monoclinic BaGa4O7 (C2/c), temperature: 300 by HSE06 → lattice thermal conductivity in its best direction at 300 K by the Boltzmann equation in HSE06 6.71 W/(m K), mean lattice thermal conductivity with one isotope of each element at 300 K by the Boltzmann equation in HSE06 5.11 W/(m K), share of the heat-carrying phonons' scattering that is by four-phonon collisions at 300 K by the Boltzmann equation in HSE06 9.4 %, free path beyond which half of the heat is carried at 300 K by the Boltzmann equation in HSE06 58.8 nm, lattice thermal conductivity along a at 300 K by the Boltzmann equation in HSE06 4.37 W/(m K), lattice thermal conductivity along b at 300 K by the Boltzmann equation in HSE06 4.22 W/(m K)
wolframite-type ScNbO4 (P2/c) by HSE06 → lattice thermal conductivity in its best direction at 300 K by the Boltzmann equation in HSE06 10.81 W/(m K)
tetragonal CuBe2GaSe4 (I-42m) by HSE06 → lattice thermal conductivity in its best direction at 300 K by the Boltzmann equation in HSE06 17.30 W/(m K)
Na2Zn2O3 (P43212), temperature: 300 by HSE06 → lattice thermal conductivity in its best direction at 300 K by the Boltzmann equation in HSE06 4.13 W/(m K), mean lattice thermal conductivity with one isotope of each element at 300 K by the Boltzmann equation in HSE06 4.11 W/(m K), share of the heat-carrying phonons' scattering that is by four-phonon collisions at 300 K by the Boltzmann equation in HSE06 8.0 %, free path beyond which half of the heat is carried at 300 K by the Boltzmann equation in HSE06 37.7 nm, lattice thermal conductivity along a at 300 K by the Boltzmann equation in HSE06 4.13 W/(m K), lattice thermal conductivity along b at 300 K by the Boltzmann equation in HSE06 4.13 W/(m K)
tetragonal Bi2NiO6 (P42/mnm), temperature: 300 by HSE06 (remark: without scattering by spins) → lattice thermal conductivity in its best direction at 300 K by the Boltzmann equation in HSE06 13.80 W/(m K), mean lattice thermal conductivity with one isotope of each element at 300 K by the Boltzmann equation in HSE06 12.74 W/(m K), lattice thermal conductivity along a at 300 K by the Boltzmann equation in HSE06 12.12 W/(m K), lattice thermal conductivity along b at 300 K by the Boltzmann equation in HSE06 12.12 W/(m K), lattice thermal conductivity along c at 300 K by the Boltzmann equation in HSE06 13.80 W/(m K)
tetragonal AgHg2InTe4 (I-42m), temperature: 300 by HSE06+D3 → lattice thermal conductivity in its best direction at 300 K by the Boltzmann equation in HSE06 1.00 W/(m K), mean lattice thermal conductivity with one isotope of each element at 300 K by the Boltzmann equation in HSE06 0.94 W/(m K), share of the heat-carrying phonons' scattering that is by four-phonon collisions at 300 K by the Boltzmann equation in HSE06 41.8 %, free path beyond which half of the heat is carried at 300 K by the Boltzmann equation in HSE06 18.3 nm, lattice thermal conductivity along a at 300 K by the Boltzmann equation in HSE06 1.00 W/(m K), lattice thermal conductivity along b at 300 K by the Boltzmann equation in HSE06 1.00 W/(m K)
B20 RuGe (P213), temperature: 300 by HSE06 → lattice thermal conductivity in its best direction at 300 K by the Boltzmann equation in HSE06 11.69 W/(m K), mean lattice thermal conductivity with one isotope of each element at 300 K by the Boltzmann equation in HSE06 12.41 W/(m K), share of the heat-carrying phonons' scattering that is by four-phonon collisions at 300 K by the Boltzmann equation in HSE06 3.4 %, free path beyond which half of the heat is carried at 300 K by the Boltzmann equation in HSE06 40.7 nm, lattice thermal conductivity along a at 300 K by the Boltzmann equation in HSE06 11.69 W/(m K), lattice thermal conductivity along b at 300 K by the Boltzmann equation in HSE06 11.69 W/(m K)
TiSn3O8 (Immm) by HSE06 → lattice thermal conductivity in its best direction at 300 K by the Boltzmann equation in HSE06 25.98 W/(m K)
rhombohedral CrSiSe3 (R-3), temperature: 300 by HSE06+D3 (remark: without scattering by spins) → lattice thermal conductivity in its best direction at 300 K by the Boltzmann equation in HSE06 23.36 W/(m K), mean lattice thermal conductivity with one isotope of each element at 300 K by the Boltzmann equation in HSE06 17.46 W/(m K), lattice thermal conductivity along a at 300 K by the Boltzmann equation in HSE06 23.36 W/(m K), lattice thermal conductivity along b at 300 K by the Boltzmann equation in HSE06 23.36 W/(m K), lattice thermal conductivity along c at 300 K by the Boltzmann equation in HSE06 3.26 W/(m K)
BaCa2O3 (P-3m1), temperature: 300 by HSE06 → lattice thermal conductivity in its best direction at 300 K by the Boltzmann equation in HSE06 4.12 W/(m K), mean lattice thermal conductivity with one isotope of each element at 300 K by the Boltzmann equation in HSE06 3.86 W/(m K), share of the heat-carrying phonons' scattering that is by four-phonon collisions at 300 K by the Boltzmann equation in HSE06 10.4 %, free path beyond which half of the heat is carried at 300 K by the Boltzmann equation in HSE06 8.5 nm, lattice thermal conductivity along a at 300 K by the Boltzmann equation in HSE06 4.12 W/(m K), lattice thermal conductivity along b at 300 K by the Boltzmann equation in HSE06 4.12 W/(m K)
InNbO4 (P2/c) by HSE06 → lattice thermal conductivity in its best direction at 300 K by the Boltzmann equation in HSE06 11.72 W/(m K)
tetragonal Na2BaGeO4 (I-42m), temperature: 300 by HSE06 → lattice thermal conductivity in its best direction at 300 K by the Boltzmann equation in HSE06 2.27 W/(m K), mean lattice thermal conductivity with one isotope of each element at 300 K by the Boltzmann equation in HSE06 2.04 W/(m K), share of the heat-carrying phonons' scattering that is by four-phonon collisions at 300 K by the Boltzmann equation in HSE06 15.9 %, free path beyond which half of the heat is carried at 300 K by the Boltzmann equation in HSE06 5.1 nm, lattice thermal conductivity along a at 300 K by the Boltzmann equation in HSE06 2.27 W/(m K), lattice thermal conductivity along b at 300 K by the Boltzmann equation in HSE06 2.27 W/(m K)
LiTa3O8 (C2/c) by HSE06 → lattice thermal conductivity in its best direction at 300 K by the Boltzmann equation in HSE06 3.36 W/(m K)
ferroelectric perovskite CdTiO3 (Pna21), temperature: 300 by HSE06 → lattice thermal conductivity in its best direction at 300 K by the Boltzmann equation in HSE06 3.50 W/(m K), mean lattice thermal conductivity with one isotope of each element at 300 K by the Boltzmann equation in HSE06 3.18 W/(m K), share of the heat-carrying phonons' scattering that is by four-phonon collisions at 300 K by the Boltzmann equation in HSE06 11.2 %, free path beyond which half of the heat is carried at 300 K by the Boltzmann equation in HSE06 12.5 nm, lattice thermal conductivity along a at 300 K by the Boltzmann equation in HSE06 3.50 W/(m K), lattice thermal conductivity along b at 300 K by the Boltzmann equation in HSE06 3.32 W/(m K)
rhombohedral TmSc(BO3)2 (R-3), temperature: 300 by HSE06 → lattice thermal conductivity in its best direction at 300 K by the Boltzmann equation in HSE06 9.67 W/(m K), mean lattice thermal conductivity with one isotope of each element at 300 K by the Boltzmann equation in HSE06 9.27 W/(m K), share of the heat-carrying phonons' scattering that is by four-phonon collisions at 300 K by the Boltzmann equation in HSE06 4.3 %, free path beyond which half of the heat is carried at 300 K by the Boltzmann equation in HSE06 62.2 nm, lattice thermal conductivity along a at 300 K by the Boltzmann equation in HSE06 9.67 W/(m K), lattice thermal conductivity along b at 300 K by the Boltzmann equation in HSE06 9.67 W/(m K)
tetragonal AgMg2AlS4 (I-42m) by HSE06 → lattice thermal conductivity in its best direction at 300 K by the Boltzmann equation in HSE06 4.16 W/(m K)